Calculated properties

| formula | space group | theory | remark | formation enthalpy [eV/atom] |
|---|---|---|---|---|
| orthorhombic TaPd2 | Immm, #71 | rev-vdW-DF2 | doubtful: it includes the strain energy of another functional's geometry | -0.49 |